Ag₂BeSnS₄ (space group I4̄2m) | r2SCAN | formation energy per atom: -0.5 eV per atom
ordered CuIn₀.₅Al₀.₅Te₀.₅S₁.₅ (space group P1) | HSE06 with spin-orbit coupling where it matters, at 300 K | hole density-of-states effective mass (HSE06): 0.92 m_e